## Ga4In3P2As5 (Cm)
PBEsol results
volume: 24.1 Å^3/atom

## BiNi2Hf2Sb (C2/m)
PET-OMat-S (machine-learned potential) results
remark: doubtful: it includes the strain energy of another functional's geometry
enthalpy of formation: -0.41 eV/atom

## rock-salt CrN (Fm-3m), Al substituting for Cr, 1 in 16
PBEsol results
remark: not the ground state
cell length a: 4.057 angstrom
⟨d⟩ from the doped site to its 6 NNs: 1.999 angstrom
volume change per atom: 0.690 %

## Ti2LaSrO6 (Pmn2_1), hydrogen substituting for oxygen (site 3 of 4), 1 in 24
MACE-MPA-0 (machine-learned potential) results
substitution energy: 5.18 eV

## Ag2FeLa5(010) surface (Pbam), 12.2 Å film
r²SCAN results
D(E) averaged from about 0.2 eV below to about 0.2 eV above EF: 0.891 states/eV per atom

## Si4SOSe6 (Cm)
BEEF-vdW results
orientationally averaged effective hole mass (harmonic average): 2.091 m_0

## TiZrHf2N4 (P3m1)
PET-OMAD-S (machine-learned potential) results
single-crystal elastic constant C44: 126.0 GPa
VRH Poisson's ratio: 0.255
longitudinal wave velocity of the polycrystalline aggregate: 6.496 km s⁻¹
vt (polycrystal): 3.725 km s⁻¹
elastic-constant Debye temperature TD: 554.9 K

## Sb4Te3 (C2/m), manganese substituting for antimony (site 4 of 4), 1 in 24
r²SCAN+rVV10 results
remark: doubtful: it includes the strain energy of another functional's geometry
substitution energy: -0.81 eV

## WC-type RuB
HISS results
D(E) averaged from about 0.4 eV below to about 0.4 eV above EF: 0.201 states/eV per atom

## CrMoNbTa (F-43m), silver substituting for molybdenum, 1 in 8
r²SCAN results
remark: doubtful
substitution energy: 1.49 eV

## IrCaSr2 (Pnma)
r²SCAN+SOC results
D(E) averaged from about 0.4 eV below to about 0.4 eV above EF: 0.536 states/eV per atom

## IrLa2(10-10) surface (P-3m1), 14.6 Å film
rev-vdW-DF2 results
remark: doubtful: it includes the strain energy of another functional's geometry
surface energy: 1.00 J/m²